Simulation summary

Within DFT-r2SCAN, ZnBeS2 (Cm, no. 8) is found to have a volume of 16.9 Å^3/atom.
Mg2NiRhAs2 (Pmn2_1, no. 31) was studied in DFT-r2SCAN, where its volume equals 15.7 Å^3/atom.
Within OFR2, Ni3OsAs4Se4 (P1, no. 1) is found to have a volume of 16.7 Å^3/atom.
K2Ra2BaO4 (Cm, no. 8) was studied in DFT-r2SCAN, where its volume equals 24.5 Å^3/atom.